Simulation summary

Within harmonic transition-state theory on r²SCAN+rVV10//rev-vdW-DF2, the reaction Ir(EtCp)(cod)* + O* → Ir(cod)* + cyclo[C(CH2CH3)(O)CHCHCHCH]* on Ir(211) (cod: 1,5-cyclooctadiene) (remark: the same calculation in rev-vdW-DF2 missed its lab check on barriers; the saddle is only one stage's, and another may be higher; the barrier may be far too high, as the path may not begin at the reactant's lowest pose; DFT didn't follow the whole path) is found to have a log10 of the reverse reaction rate per site in s⁻¹ at unit coverages and 300 °C of -12.6.